Simulation summary

reaction of the SiO2 model cluster Si(OH)3-OSi(OH)3 with two molecules of HF in water that breaks the Si–O bond, associative route in 1 M pre-associated etchant with 3 extra explicit solvent waters, an alternative to the lowest-lying route located | PBE0-D3(BJ)/SMD//B3LYP-D4 (remark: this method missed its lab check) | effective activation Gibbs energy at 25 °C (maximum rise above the lowest preceding minimum, reactants included): 51.1 kJ/mol
Ge-Sn bond breaking by F⁻(aq) in GeSn modeled as a GeF3-SnH3 cluster, plus 3 explicit H2O, etchant conc. 1 M, proceeding associatively on a path other than the lowest found | PBE0-D3(BJ)/SMD//B3LYP-D4 (remark: this method missed its lab check; rough, as a constrained structure stands in for a saddle) | effective activation Gibbs energy at 25 °C (maximum rise above the lowest preceding minimum, reactants included): 115.5 kJ/mol
aqueous Si-O scission with the H3PO4/H3O⁺ pair as the etchant (Si(OSiH3)(OH)2-OSiH3 cluster for SiO2), 3 additional explicit water molecules, 1 M preassociated etchant, associative pathway | ωB97M-V/SMD//B3LYP-D4 (remark: this method missed its lab check) | effective activation Gibbs energy at 25 °C (maximum rise above the lowest preceding minimum, reactants included): 65.1 kJ/mol | log10 of the reaction rate per bond in 1/s from the Eyring equation at 25 °C with the preassociated etchant complex at 1 M: 1.4
the aqueous cleavage of the Ti-N bond of Ti(OH)3-NHTi(OH)3 (a cluster model of the oxidised surface of a nitride of Ti) by NH2OH (by its O), 3 further explicit waters, etchant at 1 mol/L, a path on which the metal first binds the new group | ωB97M-V/SMD//B3LYP-D4 (remark: this method missed its lab check; rough, as its top isn't a saddle; the metal has fewer neighbors than in many solids, so may react far more easily than its film; the metal may hold too few waters; ωB97M-V's barriers on metals are below measured ones; forms with a further bridge, which can be much lower, were left out) | effective activation Gibbs energy at 25 °C (maximum rise above the lowest preceding minimum, reactants included): 32.3 kJ/mol | lg(k/s⁻¹) per bond from Eyring theory at 25 °C and c(etchant) = 1 mol/L: 7.1
the aqueous cleavage of the Si-Si bond of Si(SiH3)2(OH)-SiH3 (a cluster model of silicon) by water, 6 further explicit waters, in pure water, associative path | LC-ωPBE-D3(BJ)/SMD//B3LYP-D4 (remark: this method missed its lab check) | effective activation Gibbs energy at 25 °C (maximum rise above the lowest preceding minimum, reactants included): 104.3 kJ/mol | lg(k/s⁻¹) per bond from Eyring theory in pure H2O at 25 °C: -5.5
cleavage of the Si–O bond in Si(CH3)(OH)2-OH, a molecular model of low-k organosilicate glass, by aqueous HF + H3O⁺, 3 additional explicit water molecules, 1 M preassociated etchant, associative pathway | PBE0-D3(BJ)/SMD//B3LYP-D4 (remark: this method missed its lab check) | effective activation Gibbs energy at 25 °C (maximum rise above the lowest preceding minimum, reactants included): 66.8 kJ/mol | log10 of the reaction rate per bond in 1/s from the Eyring equation at 25 °C with the preassociated etchant complex at 1 M: 1.1
aq. HO2⁻ oxidation of Ge(SiH3)2(OH)-SiH3 (Ge-Si bond, cluster model for SiGe), 3 extra explicit H2O, [etchant] = 1 M, multistep oxidation, not the lowest path found | ωB97M-V/SMD//B3LYP-D4 (remark: this method missed its lab check; ωB97M-V's barriers for Ge and SiGe are far above those from measured etch rates) | effective activation Gibbs energy at 25 °C (maximum rise above the lowest preceding minimum, reactants included): 32.0 kJ/mol
aqueous cleavage of the Ti-N bond of Ti(OOH)(OH)2-NHTi(OH)3 (a cluster model of titanium nitride in peroxide) by water, hydrolysis in pure water, 3 additional explicit water molecules | r2SCAN-D4/SMD//B3LYP-D4 (remark: this method missed its lab check; the metal has fewer neighbors than in many solids, so may react far more easily than its film; the metal may hold too few waters; ωB97M-V's barriers on metals are below measured ones; forms with a further bridge, which can be much lower, were left out) | effective activation Gibbs energy at 25 °C (maximum rise above the lowest preceding minimum, reactants included): 19.0 kJ/mol | lg(k/s⁻¹) per bond from Eyring theory in pure H2O at 25 °C: 9.5
the aqueous oxidation of the Ge-H bond of Ge(GeH3)2F-H (a cluster model of germanium) by H2O2, 3 further explicit waters, etchant at 1 mol/L, multistep oxidation | r2SCAN-D4/SMD//B3LYP-D4 (remark: this method missed its lab check; ωB97M-V's barriers for Ge and SiGe are far above those from measured etch rates) | effective activation Gibbs energy at 25 °C (maximum rise above the lowest preceding minimum, reactants included): 103.5 kJ/mol | lg(k/s⁻¹) per bond from Eyring theory at 25 °C and c(etchant) = 1 mol/L: -5.3
the aqueous oxidation of the Si-Ge bond of Si(OSiH3)2(GeH3)-GeH3 (a cluster model of SiGe under its native oxide) by peracetic acid, 3 further explicit waters, etchant at 1 mol/L, multistep oxidation | PBE0-D3(BJ)/SMD//B3LYP-D4 (remark: this method missed its lab check; ωB97M-V's barriers for Ge and SiGe are far above those from measured etch rates) | effective activation Gibbs energy at 25 °C (maximum rise above the lowest preceding minimum, reactants included): 73.2 kJ/mol | lg(k/s⁻¹) per bond from Eyring theory at 25 °C and c(etchant) = 1 mol/L: 0.0
the aqueous cleavage of the Si-N bond of Si(NHSiH3)2F-NHSiH3 (a cluster model of silicon nitride) by OH⁻ with N(CH3)4⁺, 3 further explicit waters, etchant at 1 mol/L, its parts already together, associative path | r2SCAN-D4/SMD//B3LYP-D4 (remark: this method missed its lab check; ωB97M-V's Si-N barriers are far below those from measured etch rates) | effective activation Gibbs energy at 25 °C (maximum rise above the lowest preceding minimum, reactants included): 31.7 kJ/mol | log10 of the reaction rate per bond in 1/s from the Eyring equation at 25 °C with the preassociated etchant complex at 1 M: 7.2
the aqueous cleavage of the Si-N bond of Si(NHSiH3)2(NH2)-NH2 (a cluster model of silicon nitride) by acid hydrolysis with H3O⁺, 3 further explicit waters, etchant at 1 mol/L, an alternative to the lowest path found, associative path | r2SCAN-D4/SMD//B3LYP-D4 (remark: this method missed its lab check; ωB97M-V's Si-N barriers are far below those from measured etch rates) | effective activation Gibbs energy at 25 °C (maximum rise above the lowest preceding minimum, reactants included): 25.0 kJ/mol